Simulation summary

Compound & Space group & Case & Theory & Remark & Result \\
\hline
Ne/1H-MoSe2 (one Ne atom, free-standing monolayer, one top-side V_Se) & - & - & HSE06-D3(BJ) on r2SCAN+rVV10 geometries & r2SCAN+rVV10 missed its lab check on the few such cases measured & physisorption adsorption energy at the upper-surface minimum, negative if favorable -0.065 eV \\
Hf diffusion along the Σ7 (21-30)[0001] symmetric tilt grain boundary in hcp Ru & - & - & r²SCAN & this method missed its lab check; may depend on the cell's width & Q = E_f + E_m along [0001] (E_f = 0 if no defect must form) 3.82 eV; change in diffusion activation energy from bulk to boundary (direction of lowest activation energy) -1.05 eV; activation energy of the triple product sδD_gb minus that of bulk diffusion (easiest direction) -2.97 eV \\
Al2Pt & Fm-3m, no. 225 & B hopping between interstitial positions, at the energy minimum B displaces one Pt atom and sits on its lattice site & r2SCAN+rVV10 + harmonic transition-state theory on rescaled r2SCAN geometries and vibrations & not checked against measurements; the lowest interstitial has a host atom off its site, which may take a high barrier to reach; in the undisturbed crystal it would dissolve less, bind to vacancies much more strongly and perhaps move faster; reaching this path from the most stable site may cost more & log₁₀ D (D in m²/s) at 100 °C -27.5; log₁₀ D (D in m²/s) at 400 °C -18.1; log₁₀ D (D in m²/s) at 800 °C -13.8; activation energy for diffusion from the Arrhenius slope at 400 °C 1.56 eV; log₁₀[D₀/(m² s⁻¹)] at 400 °C -6.5 \\
reaction SiH3N(CH3)2* → N(CH3)2* + SiH3* on Si-terminated MnP-type RhSi(011) (axes b < a < c) precovered with 3.8 PF3 per nm² & - & 1.58 nm² of surface per periodic cell & harmonic transition-state theory on optB88-vdW//rev-vdW-DF2 & the same calculation in rev-vdW-DF2 missed its lab check on clean surfaces' barriers; the barrier may be far too high, as the path may not begin at the reactant's lowest pose; only an estimate, as no saddle converged; may be too fast, as any rise to the separated fragments isn't counted & log₁₀ of the reaction probability per gas-surface collision at 300 °C, without blocking by the layer -2.3 \\
amorphous indium-zinc oxide (2:1 In:Zn) & - & O atom (bonded to 4 In and 1 Zn; to 3 In and 1 Zn without the defect; 3.40 Å from the defect) at an O vacancy holding one H (charge -1; as H on metal; the missing O was bonded to 3 In and 1 Zn; nearest metals In at 1.8 Å, In at 2.3 Å, Zn at 2.7 Å, In at 3.7 Å and In at 3.8 Å) & r²SCAN & such values missed their lab check; a learned potential made the glass; it may ionize in a larger cell; metals trap two of the electrons, and in HSE06 such forms are almost never as stable as charge +1 & ¹⁷O NMR quadrupolar coupling parameter C_Q -1.42 MHz; EFG asymmetry parameter η 0.32 \\
H-terminated Si(100)-(2×1) (one H per dimer atom) & - & C atom (in C5H12CuNO; bonded to H, O and 2 C) of the adsorbed product of the step Si-H* + Cu(dmap)2 → Si-Cu(dmap)* + Hdmap (dmap = 1-dimethylamino-2-propoxo), areal coverage of 0.85 per square nanometer & HSE06 ΔSCF on r2SCAN+rVV10 geometries & its lab check passed, but had no case like this; the product may have lower forms & C 1s binding energy (referenced to the vacuum level of the adsorbate-free surface, calibrated to one measured line) 290.35 eV \\
GaAl3P4 & P-43m & B on Al's site, an ordered alloy & HSE & - & nearest-neighbour B–P distance, charge state 0 2.07 Å; off-centre displacement of the B atom at charge 0 0.01 Å \\
bare Ir(111) & - & gain peak (mostly the rock of CH3 bonded to N; the lower in wavenumber of 2 such) in the infrared difference spectrum (after less before, reacting groups only, field normal to the surface, 20 cm-1 line width) of the step Ti(NMe2)4 → Ti(NMe2)3* + NMe2*, 1.0 nm² cell & r2SCAN+rVV10 & such values missed their lab check in r2SCAN+rVV10; the product may have lower forms & harmonic frequency ω 1068 1/cm \\
amorphous Ga-Zn oxide (Ga:Zn = 2:1) & - & O atom (of a hydroxyl; neighbours Ga at 1.88 Å (which has 4 O), Ga at 1.88 Å (4 O); H at 1.015 Å; 1.01 Å from the defect) at interstitial H (charge +1; as a hydroxyl; nearest metals Ga at 2.4 Å, Ga at 2.6 Å, Zn at 2.6 Å, Ga at 2.6 Å and Zn at 3.2 Å) & LAK on r2SCAN geometries & such values missed their lab check; a learned potential made the glass & ¹⁷O NMR quadrupolar coupling parameter C_Q 6.39 MHz; EFG asymmetry parameter η 0.45 \\
α-AlF3(01-12) at its fivefold site & - & ligand transfer F* + SiCl3(CH3) → Cl* + SiFCl2(CH3), which hands Cl to a top Al atom (originally bonded to 5 F), 1.92 nm² cell & r2SCAN+rVV10 & the ligand ends on another atom & zero-point vibrational energy correction to the overall reaction energy, separated reactants to separated products 0.00 eV \\
amorphous indium-gallium oxide (1:2 In:Ga) & - & O atom (bonded to 2 In and 2 Ga; 3.86 Å from the defect) at an O vacancy (charge +2; the missing O was bonded to 1 In and 2 Ga; nearest metals Ga at 1.7 Å, Ga at 2.0 Å, In at 2.5 Å, Ga at 3.0 Å and Ga at 3.0 Å) & HSE06 on r2SCAN geometries & such values missed their lab check; a learned potential made the glass; the sign means little, as η is near 1 & ¹⁷O NMR quadrupolar coupling parameter C_Q 3.71 MHz \\
*CH3CH(CH3)O → *CH3C(CH3)O + *H on the Si/Ti-terminated Ti5Si3(0001) facet & - & - & r2SCAN+rVV10//rev-vdW-DF2 & not checked against measurements; run without spin, with rev-vdW-DF2's change with spin added; the program warned about an electronic state & reaction energy with each species adsorbed separately -0.49 eV \\
protolytic elimination of HBr from BHBr2 + H2 to form BH2Br in the gas phase & - & - & CCSD(T)//ωB97X-D3(BJ) & the same calculation in ωB97M-V missed its lab check on activation energies; its basis overbinds saddles with such heavy atoms, so the barrier is probably too low & enthalpic barrier at 298 K from infinitely separated reactants along the singlet reaction path 124.9 kJ/mol \\
AlMo3 & Pm-3n, no. 223 & Sb diffusion via vacancies, Sb_Mo + V_Mo start, lowest-energy pair with Sb on the Al site, rich limits from the elemental phases or spontaneous vacancy formation, competing phases ignored & PBEsol on r2SCAN geometries & the same calculation in r2SCAN missed its lab check; an upper bound; diffusion in real samples may be far faster & Q with thermal equilibrium vacancies (Mo-rich limit) 5.39 eV; Q with thermal equilibrium vacancies (Al-rich limit) 5.07 eV \\
hydroxylated α-Al2O3(0001) termination with 15.3 μ-OH/nm² & - & O atom (in C6H14O3V; bonded to V; accepting an H bond from O) of the adsorbed product of the step O-H* + VO(OiPr)3 → O-VO(OiPr)2* + iPrOH, areal coverage of 0.73 per square nanometer & r2SCAN on r2SCAN+rVV10 geometries & the product may have lower forms & initial-state Bader charge of O (no core hole) -0.82 e \\
Al3Ti & I4/mmm, no. 139 & Be atom occupying an Al lattice site (Be_Al), lowest-energy inequivalent site & optB86b-vdW on r2SCAN geometries & not checked against measurements & solution energy of Be relative to bulk Be and bulk Al 0.95 eV \\
diffusion of the Ti vacancy along the Σ11 (113)[1-10] symmetric tilt grain boundary in rock-salt TiN & - & - & RPBE & not checked against measurements; not relaxed in its magnetic state & migration energy barrier in the [1-10] direction 1.24 eV; migration barrier along the easiest direction, referenced to bulk -2.30 eV; migration barrier in the easiest direction minus the bulk's, plus the segregation energy -2.67 eV \\
bare W(110) & - & ordered monolayer of the phosphonic acid C11H23O3P (R-PO(OH)2 → RPO3H* + ½ H2, R = undec-10-enyl), 4.04 molecules per nm², 2 per cell & BEEF-vdW on rev-vdW-DF2 geometries & not checked against measurements & energy change per molecule on reaction of the gas with the uncoated surface (negative if energy is released) -2.89 eV; bare-substrate work function 5.07 eV \\
additional magnesium atom in the amorphous CaMgSi2O6 matrix & - & defect charge 0, energetically preferred site of each cell, arithmetic mean over cells & r²SCAN & a learned potential made the glass & Bader charge on the Mg atom 1.75 e; total spin magnetic moment 0.0 Bohr magnetons \\
oxidation of the Si-Si linkage in SiF3-SiH(SiH3)2 (a molecular model of silicon) in aqueous media with H2O2 as the oxidant & - & microsolvated by 3 additional H2O, c(etchant) = 1 mol/L, oxidation in multiple steps & ωB97M-V/SMD//B3LYP-D4 & this method missed its lab check; the change with temperature is unreliable & effective activation Gibbs energy at 80 °C (maximum rise above the lowest preceding minimum, reactants included) 70.4 kJ/mol; per-bond log10 TST rate (rate in s⁻¹) for 1 M etchant at T = 80 °C 2.5 \\
reaction SiH3CH3* → SiH2CH3* + H* on Si-terminated PtSi(011) (axes b < a < c) precovered with 3.8 CH2CHCH2 per nm² & - & 1.58 nm² of surface per periodic cell & optB88-vdW//rev-vdW-DF2 & not checked against measurements & reaction energy with each species adsorbed separately -0.63 eV \\
product-side complex on the gas-phase ligand-exchange pathway from RuHCl3 + BH3 to RuH2Cl2 + BH2Cl & - & 2S+1 = 1 & PW6B95-D3(BJ)//ωB97X-D3(BJ) & not checked against measurements; a ground state's spin is unsure & H_rel (298 K, separated reactants as zero) -135.9 kJ/mol \\
Ni(iPr-amd)2 adsorbed on Al-terminated NiAl(100) & - & iPr-amd: N,N'-diisopropylacetamidinate & rev-vdW-DF2 & this method missed its lab check; an adsorbed state has a lower form, perhaps behind a barrier; some starts fell apart, so it may be short-lived & E_ads (negative if bound) -1.11 eV; formation energy relative to Ni(s), CH4(g), NH3(g) and H2(g) 13.88 eV \\
short-circuited Pt(111)/wurtzite AlN(0001)/Pt(111) capacitor & - & 8 cation planes thick, fcc Pt strained to fit the film, abrupt single-domain model, with 2/3 N added for each outermost cation at its top interface & TASK on r2SCAN+rVV10 geometries & not checked against measurements; an electrode reconstructed & ΔΦ_Bn (mean of top and bottom interfaces, up minus down polarization) -0.26 eV \\
MoCl4 on H-precovered Mo(321) (10.8 H/nm²) & - & 1.11 nm² of surface per periodic cell & rev-vdW-DF2 & an adsorbed state may be short-lived; it may split as it lands & shortest bond from adsorbate Mo to surface Mo 2.49 Å; shortest Cl-Mo distance (adsorbate Cl, surface Mo) 2.44 Å; largest Mo-Cl bond length inside the adsorbate 2.77 Å \\
amorphous In-Ga-Zn oxide (In:Ga:Zn = 1:3:6) & - & Zn atom (bonded to 4 O; 2.45 Å from the defect) at an O vacancy holding two H (charge +2; as one H on metal and a hydroxyl; the missing O was bonded to 4 Zn; nearest metals Zn at 1.8 Å, Zn at 2.1 Å, Zn at 2.7 Å, Zn at 2.9 Å and Ga at 3.5 Å) & r²SCAN & not checked against measurements; a learned potential made the glass; without the cell's charged background, about 0.2 eV higher per unit of positive charge; with the core hole its sign may differ & Zn 1s binding energy shift in the initial-state approximation, relative to the Zn mean in the pristine film 0.75 eV; ΔE_B(Zn 1s, initial state) with respect to the same site in the defect-free cell 0.96 eV \\
clean Rh(111) surface & - & band of the rock of CH3 bonded to three Rh (2 modes per cell) at the reacting site after the step InMe3 → InMe2* + Me*, cell covering 1.0 square nanometres & r2SCAN+rVV10 & not checked against measurements; the product may have lower forms & IR band intensity per simulation cell (electric field along the surface normal) 0.1 km/mol \\
gaseous IrH(acac)(SH)(CO) & - & acac: acetylacetonate & ωB97X-D3(BJ) & - & permanent electric dipole moment (μ) 5.52 D \\
ZnTe (F-43m) with a substitutional antimony concentration of 1.1×10²¹ cm⁻³ (6.25% of the tellurium sublattice) & - & ordered neutral dopants, r2SCAN+rVV10 lattice parameters of the pristine host, spin-orbit coupling neglected & LAK on r2SCAN geometries & the same calculation in HSE06 missed its lab check & ΔE_BM (pristine host, rigid-band model, equal hole density) 0.454 eV; Drude effective mass for an equal density of holes in the rigid bands of the undoped host 0.548 m_0; unscreened plasma energy E_p for an equal density of holes in the frozen band structure of the undoped crystal 1.67 eV \\
perovskite BaZrO3 with 1 N for O and 1 F for O in 8 formula units & - & lowest arrangement found, stress-free, space group Pmm2, pseudocubic axes a ≤ b ≤ c & GGA-PBEsol & not checked against measurements; its symmetry isn't settled & cell length a 4.167 Å; unit-cell edge length b 4.184 Å; c lattice parameter 4.207 Å; V/Z 73.34 Å^3; ⟨B–X–B⟩ angle (B = octahedral cation, X = bridging anion) 171.3 degrees \\
Si0.5Ge0.5(100)-(2×1):F (one F per dimer atom) & - & etch step (*Ge)(*Si)(*SiF)GeF + HF(g) → (*Ge)(*Si)GeF2 + *SiHF (HF breaking the Ge-Si dimer bond), reacting Ge (pre-reaction bonds Ge–F 1.75, Ge–Si 2.40/2.47, Ge–Ge 2.44 Å), 2.47 Å bond broken, 1.22 nm² slab cell & transition-state theory on HSE06-D3(BJ)//r2SCAN+rVV10 with a ωB97M-V cluster correction & r2SCAN+rVV10 missed its lab check on barriers; one random arrangement of the alloy & log10 of the reaction rate per free site in s⁻¹ from the gas phase at 1 Torr and 25 °C -18.6; log10 of the reaction rate per free site in s⁻¹ from the gas phase at 1 Torr and 250 °C -9.2; log10 of the reaction rate per free site in s⁻¹ from the gas phase at 1 Torr and 600 °C -4.2; log10 of the rate constant in s⁻¹ for reaction from the adsorbed state at 25 °C -16.2; log10 of the rate constant in s⁻¹ for reaction from the adsorbed state at 250 °C -3.7; log10 of the rate constant in s⁻¹ for reaction from the adsorbed state at 600 °C 3.0 \\
CoSi2 & Fm-3m, no. 225 & Ga hopping between interstitial positions & RPBE on r2SCAN geometries & not checked against measurements; a lower, disordered structure isn't counted & migration energy in the (010) plane 2.64 eV; 3D migration barrier 2.73 eV; dissolution energy of Ga at the rate-limiting saddle point (reference: bulk gallium) 4.36 eV \\